Simulation summary

Q: What does HSEsol give for tetragonal Nb₅Ge₃?
A: The calculated energy gap is 0.00 eV.
When it is measured, the band gap is 0 eV (a metal, no gap).